Simulation summary

amorphous SiO2 with 4.1 OH per nm², reaction O-[C3H9Si]* + MoO2Cl2 → O-MoO2Cl* + [C3H9Si]Cl at a full inhibitor layer of hexamethyldisilazane (bound by SiMe3(NHSiMe3) + H* → SiC3H9* + SiC3H11N; 2.8 per nm²), less one molecule per cell,, 1.45 nm² cell | r2SCAN+rVV10 (remark: one patch of a glass that a learned potential made; the slab has a lower form) | Bader charge on the reacting O atom in the transition state: -1.52 e | Bader charge on the reacting Si atom in the transition state: 2.87 e | Bader charge on the reacting Mo atom in the transition state: 2.60 e | Bader charge on the reacting Cl atom in the transition state: -0.63 e
a-HfO2 with a surface OH coverage of 6.7 per nm², reaction O-H* + Hf(NMe2)4 → O-Hf(NMe2)3* + HNMe2 (Hf(NMe2)4 = tetrakis(dimethylamido)hafnium) at a full inhibitor layer of 2,2,6,6-tetramethyl-3,5-heptanedione (enol) (bound by Hthd + OH* → C11H19O2* + H2O; 1.7 per nm²), 1.19 nm² cell | r2SCAN+rVV10 (remark: a surface atom is drawn up, over an unknown barrier; an unconfirmed saddle; one patch of a glass that a learned potential made) | Bader charge on the reacting O atom in the transition state: -1.33 e | Bader charge on the reacting H atom in the transition state: 0.56 e | Bader charge on the reacting Hf atom in the transition state: 2.49 e | Bader charge on the reacting N atom in the transition state: -1.25 e
amorphous Al2O3 with 7.2 OH per nm², reaction O-H* + PH3 → O-PH2* + H2, 1.11 nm² cell | r2SCAN+rVV10 (remark: one patch of a glass that a learned potential made; other bonds change too; the slab has a lower form) | Bader charge on the reacting O atom in the transition state: -1.45 e | Bader charge on the reacting P atom in the transition state: 1.59 e